Calculated properties

1. FeWO4Cl (space group P4/nmm, no. 129): r²SCAN+U+rVV10 second-order elastic constant C11 153 GPa, second-order elastic constant C12 50.2 GPa, second-order elastic constant C13 34.2 GPa, second-order elastic constant C33 28.3 GPa, second-order elastic constant C44 7.4 GPa, second-order elastic constant C66 38.3 GPa
2. La2CuAg3 (space group Pmm2): DFT-r2SCAN second-order elastic constant C44 11.1 GPa, second-order elastic constant C55 18.6 GPa, second-order elastic constant C66 19.9 GPa
3. Si (space group C2/m): DFT-r2SCAN second-order elastic constant C44 72.0 GPa, second-order elastic constant C55 64.9 GPa, second-order elastic constant C66 44.0 GPa, second-order elastic constant C15 8.0 GPa, second-order elastic constant C25 -8.8 GPa, second-order elastic constant C35 8.5 GPa
4. ScZrMoO6 (space group P4_2nm, no. 102): r²SCAN+U second-order elastic constant C11 269 GPa, second-order elastic constant C12 184 GPa, second-order elastic constant C13 155 GPa, second-order elastic constant C33 388 GPa, second-order elastic constant C44 95.8 GPa, second-order elastic constant C66 192 GPa
5. Y2Zr2N3 (space group C2/m, no. 12): DFT-r2SCAN second-order elastic constant C11 273 GPa, second-order elastic constant C12 80.8 GPa, second-order elastic constant C13 104 GPa, second-order elastic constant C22 304 GPa, second-order elastic constant C23 82.3 GPa, second-order elastic constant C33 336 GPa
6. Ba3Sr2Pd2 (space group C2/m, no. 12): DFT-r2SCAN second-order elastic constant C46 -1.8 GPa
7. Hf4ZnAl (space group C2/m, no. 12): DFT-r2SCAN second-order elastic constant C46 14.6 GPa
8. Tb2FeC4 (space group Ibam, no. 72): DFT-r2SCAN second-order elastic constant C11 313 GPa, second-order elastic constant C12 140 GPa, second-order elastic constant C13 50.8 GPa, second-order elastic constant C22 205 GPa, second-order elastic constant C23 67.1 GPa, second-order elastic constant C33 356 GPa
9. Zr2Ir2In (space group P4/mbm, no. 127): DFT-r2SCAN second-order elastic constant C11 226 GPa, second-order elastic constant C12 146 GPa, second-order elastic constant C13 131 GPa, second-order elastic constant C33 247 GPa, second-order elastic constant C44 73.2 GPa, second-order elastic constant C66 67.8 GPa
10. NiNb2Te2O10 (space group P-1, no. 2): r²SCAN+U second-order elastic constant C24 -10.6 GPa, second-order elastic constant C25 -12.2 GPa, second-order elastic constant C26 -15.0 GPa, second-order elastic constant C34 4.9 GPa, second-order elastic constant C35 34.4 GPa, second-order elastic constant C36 0.6 GPa
11. MnSb2F8 (space group C2/m, no. 12): r²SCAN+U+rVV10 second-order elastic constant C46 10.0 GPa
12. Li2PaWO6 (space group P-1, no. 2): DFT-r2SCAN second-order elastic constant C11 205 GPa, second-order elastic constant C12 71.5 GPa, second-order elastic constant C13 98.9 GPa, second-order elastic constant C22 203 GPa, second-order elastic constant C23 113 GPa, second-order elastic constant C33 245 GPa
13. La2AgAu4Al3 (space group P-4m2, no. 115): DFT-r2SCAN second-order elastic constant C11 125 GPa, second-order elastic constant C12 73.4 GPa, second-order elastic constant C13 90.2 GPa, second-order elastic constant C33 128 GPa, second-order elastic constant C44 25.1 GPa, second-order elastic constant C66 13.6 GPa
14. V5Al (space group Cmmm, no. 65): DFT-r2SCAN second-order elastic constant C44 78.4 GPa, second-order elastic constant C55 101 GPa, second-order elastic constant C66 65.4 GPa
15. BiN2F3 (space group P21/m): r²SCAN+rVV10 second-order elastic constant C46 0.2 GPa
16. double perovskite Ba2InSbO6: DFT-r2SCAN second-order elastic constant C11 266 GPa, second-order elastic constant C12 91.3 GPa, second-order elastic constant C44 92.0 GPa